Computed values

(001) face of silicon (2×1 structure, rest of the surface covered with H), band of the wag of BH2 bonded to Ge and Si (mixed with the bend of SiH bonded to B and two Si; the higher in wavenumber of 2 such; one mode per cell) at the reacting site after the step BH3(g) → BH2* + H* (at the two atoms of one dimer (bare Si and bare Ge)), in-plane cell area of 2.4 nm² / r²SCAN+rVV10 (remark: the product may have lower forms) / wave number (harmonic) 764 cm^-1 / harmonic wavenumber with deuterium substituted for hydrogen 636 cm^-1
α-cristobalite SiO2(101) with 4.9 single silanols per nm², band of the O-C stretch of CH3 bonded to O (mixed with the skeletal bend at Si bonded to C and three O; 2 modes per cell) at the reacting site after the step O-H* + Si(nPr)(OMe)3 → O-Si(nPr)(OMe)2* + MeOH, 1.6 nm² cell / DFT-PBEsol (remark: such values missed their lab check in r2SCAN+rVV10; the product may have lower forms) / intensity-weighted mean harmonic frequency 1080 cm^-1
hydroxylated (-111)-oriented monoclinic HfO2 surface with 2.3 × 10¹⁴ terminal and 2.3 × 10¹⁴ bridging OH per cm², band of the bend of OH bonded to two Hf (the 2nd highest in wavenumber of 5 such; one mode per cell) at the reacting site after the step O-H* + HfBr4 → O-HfBr3* + HBr, in-plane cell area of 1.3 nm² / rev-vdW-DF2 (remark: such values missed their lab check in r2SCAN+rVV10; the product may have lower forms) / wave number (harmonic) 933 cm^-1
β-Si3N4(0001) with 6.0 NH2/nm² and 6.0 NH/nm², band of the N-H stretch of hydrogen-bonded NH bonded to two Si (the higher in wavenumber of 2 such; one mode per cell) at the reacting site after the step N-H* + SiH2I2 → N-SiH2I* + HI, in-plane cell area of 1.5 nm² / r²SCAN+rVV10 (remark: such values missed their lab check in r2SCAN+rVV10; the product may have lower forms) / wave number (harmonic) 3314 cm^-1 / harmonic wavenumber with deuterium substituted for hydrogen 2421 cm^-1